Simulation summary

GeH₃ + HF abstraction channel of the gas-phase F + GeH₄ reaction
functional: ωB97X-D3(BJ)
F-H distance (new bond, second product): 0.93 Å
Mayer bond order of the second product's new fluorine–hydrogen bond: 0.97
Hirshfeld charge on F in the second product: -0.22 e

Zn(C₂H₅)Cl* → ZnCl* + C₂H₅* on Ir(111)
functional: harmonic transition-state theory on r2SCAN+rVV10//rev-vdW-DF2
remark: the same calculation in rev-vdW-DF2 missed its lab check on barriers; a bond is so stretched that an adsorbate may be little more than its pieces
log10 of the forward rate constant in s⁻¹ at 200 °C: 9.9
log10 of the forward rate constant in s⁻¹ at 300 °C: 10.2
log10 of the forward rate constant in s⁻¹ at 400 °C: 10.3